Computed values

CaAuAl [Pnma, #62], r2SCAN cell and atomic positions, with c > a > b by HSE -> vF (Fermi-surface average) 7.76 ×10⁵ m/s
Y5Ge4 [Cmce, #64], relaxed using the r2SCAN functional, b the shortest axis and a the longest by r²SCAN -> vF (Fermi-surface average) 3.53 ×10⁵ m/s
LuRu [Pm-3m, #221], crystal structure from r2SCAN by GGA-PBEsol -> vF (Fermi-surface average) 6.84 ×10⁵ m/s
NbNiGe [Pnma, #62], r2SCAN cell and atomic positions, with c > a > b by GGA-PBEsol -> vF (Fermi-surface average) 2.59 ×10⁵ m/s
YRu2P2 [I4/mmm, #139], crystal structure from r2SCAN by GGA-PBEsol -> vF (Fermi-surface average) 5.79 ×10⁵ m/s
A15 Ta3Sb, crystal structure from r2SCAN by HSE -> vF (Fermi-surface average) 4.62 ×10⁵ m/s
PtBi2 [P31m], r2SCAN structure by r²SCAN + SOC (remark: without dispersion, so weakly bound layers or chains may lie too far apart) -> vF (Fermi-surface average) 5.29 ×10⁵ m/s
delta′-Al3Li, crystal structure from r2SCAN by LAK -> vF (Fermi-surface average) 13.2 ×10⁵ m/s